DFT results

Compound, Symmetry, Functional, Electronic density of states near the Fermi level (within about 0.2 eV) [states/eV per atom], Degree of spin polarisation around EF [%], max. atomic spin moment ms [Bohr magnetons]
HgMnSeTe, R-3m, rSCAN, 0.314, 37.87, 3.343